Simulation summary

Calculations on Ca3Hg2AsP3 in Cm with DFT-PBEsol yield a volume of 22 Å³/atom. With DFT-HSE06, we obtain for the (001) surface of RhIn4 in P4/mmm (17.9 Å film) a work function of 3.9 eV. Calculations on Au4Y2Mg3 in P-3m1 with DFT-PBEsol yield a density of states within about 0.2 eV of the Fermi level of 0.559 states/eV per atom. Calculations on an Ag_Cu center in AlCuIrRu in P4mm (on 1 of 8 sublattice sites) with r2SCAN-L (remark: doubtful: it includes the strain energy of another functional's geometry) yield a substitution energy of 1.2 eV.